Computed values

Formula; Case; Theory; Remark; Result
a-InGaZnO4 cooled at a rate of 3 × 10¹² K/s; "O atom (neighbours Zn at 2.05 Å (which has 5 O), In at 2.10 Å (5 O), Zn at 2.14 Å (6 O), In at 2.45 Å (5 O); 2.91 Å from the defect) at an O vacancy (charge +1; the missing O was bonded to 3 In; nearest metals In at 1.8 Å, In at 2.3 Å, In at 2.4 Å, Ga at 2.9 Å and Ga at 3.5 Å)"; HSE06 on r2SCAN geometries; "a learned potential made the glass; it may ionize in a larger cell; this form is never the stable one in HSE06"; "N_s↑ − N_s↓ in the atom's PAW sphere 0.011 electrons; p-orbital spin population in the atom's PAW sphere 0.075 electrons"
AlMe2Cl adsorbed on amorphous HfO2 with 6.7 OH per nm²; coverage 0.84 per nm², intact; HSE06-D3//r2SCAN+rVV10; "not checked against measurements; one small patch, and a learned potential made the glass; counts from the monomer, though the vapour can be largely dimers"; energy of adsorption, negative when adsorption is favorable -2.29 eV